Compound & Symmetry & Method & Magnetic moment [μB per atom] \\
\hline
Li4MgP2 (lithium magnesium phosphide) & R3m, no. 160 & LAK & 0.00 \\
TiSr2GeO6 & P4/mmm, no. 123 & DFT-r2SCAN & 0.00 \\